According to LAK with a full core hole on r2SCAN geometries, an O atom (neighbours Ga at 1.85 Å (which has 4 O), Ga at 1.85 Å (4 O), Ga at 2.25 Å (5 O)) in non-crystalline Ga$_2$O$_3$ (pristine, quenched model 1, 1 eV broadening, energies calibrated against the measured ZnO peak) (remark: not checked against measurements; a learned potential made the glass) has a peak cross-section of the O K-edge absorption (1st of 3 peaks) of 1.15 Mb, a peak cross-section of the O K-edge absorption (2nd of 3 peaks) of 0.86 Mb and a peak cross-section of the O K-edge absorption (3rd of 3 peaks) of 0.35 Mb.
At the r2SCAN-D4/SMD//B3LYP-D4 level, the aqueous cleavage of the Ta-O bond of TaO(OH)2-OTaO(OH)2 (a cluster model of Ta2O5) by HF (3 further explicit waters, etchant at 1 mol/L, a path on which the metal first binds the new group) (remark: this method missed its lab check; the change with temperature is unreliable; the metal has fewer neighbors than in many solids, so may react far more easily than its film; the metal may hold too few waters; ωB97M-V's barriers on metals are below measured ones; forms with a further bridge, which can be much lower, were left out) shows a log10 of the Eyring rate per bond in s⁻¹ (80 °C, 1 mol/L of etchant) of -0.9.
According to rev-vdW-DF2, solid W(C11H14)(CO)3 (C11H14 has SMILES CC1Cc2ccccc2C1C) (molecular crystal, space group P212121, 4 formula units per primitive cell, hypothetical packing copied from the Cr analogue) (remark: this method missed its lab check on differences between like compounds; this functional's sublimation energies depend on the pseudopotentials) has a static sublimation energy (no vibrations) of 121.5 kJ/mol, a sublimation enthalpy at 298 K (estimated as the static energy minus 2RT) of 116.6 kJ/mol, an energy to separate the crystal into unrelaxed molecules of 125.6 kJ/mol and an energy change of a free molecule on relaxing from its shape in the crystal of -4.1 kJ/mol.
At the r2SCAN+rVV10 level, the (100) boundary between ferroelectric domains with polarizations 180° apart in tetragonal Pb$_{0.833}$Sr$_{0.167}$TiO$_3$ (random solid solution, one 180-site model) shows a mean bond length of Pb (inside a domain) of 2.793 Å, a mean bond length of Sr (inside a domain) of 2.788 Å, a mean bond length of Ti (inside a domain) of 1.996 Å, a mean bond length of Pb (at the wall) of 2.801 Å, a mean bond length of Sr (at the wall) of 2.776 Å and a mean bond length of Ti (at the wall) of 1.990 Å.
At the LAK + Boltzmann transport level, bcc Mo(211) with an ordered adlayer of one H atom per primitive surface cell (primitive in-plane cell) (remark: the same calculation in r2SCAN missed its lab check; the layer's order was imposed; the layer has no moiré or disorder to scatter from) shows a diffuseness 1 - p of electron scattering (share of drift momentum lost, 0 if specular) of 0.385, an added resistivity times thickness per surface of a thick film (averaged over current directions) of 4.57 μΩ cm nm, an added resistivity times thickness per surface of a thick film (current along [1-1-1]) of 4.00 μΩ cm nm and an added resistivity times thickness per surface of a thick film (current along [01-1]) of 5.14 μΩ cm nm.
According to optB86b-vdW, a 5-layer stack of BN in Ab Bc Cb Bc Ab stacking (sites labeled bottom to top, uppercase for anions and lowercase for cations) (remark: not checked against measurements) has a mean electrostatic potential at layer 2's atoms minus layer 1's (from the bottom) of 161.2 mV, a mean electrostatic potential at layer 3's atoms minus layer 2's (from the bottom) of 5.8 mV, a mean electrostatic potential at layer 4's atoms minus layer 3's (from the bottom) of -5.8 mV and a mean electrostatic potential at layer 5's atoms minus layer 4's (from the bottom) of -161.2 mV.
At the scalar-relativistic r2SCAN level, the isolated neutral Rh–Pb diatomic system (spin treatment: unrestricted, state: lowest found) shows a net number of unpaired spins (1.6 Å apart) of 1, a net number of unpaired spins (1.8 Å apart) of 1, a net number of unpaired spins (2 Å apart) of 1, a net number of unpaired spins (2.2 Å apart) of 1 and a net number of unpaired spins (2.4 Å apart) of 1.
At the HSE06+rVV10 on r2SCAN+rVV10 geometries level, one Ca atom on free-standing graphene with a 555-777 divacancy (remark: the same calculation in r2SCAN+rVV10 missed its lab check) shows a binding energy (at its deepest site, against the free atom, positive if bound) of 3.23 eV, an energy relative to the free atom (at the transition state for passing through) of 5.62 eV, an energy relative to an adatom on the pristine sheet (at its deepest site) of -2.33 eV and an energy relative to an adatom on the pristine sheet (at the transition state for passing through) of 6.52 eV.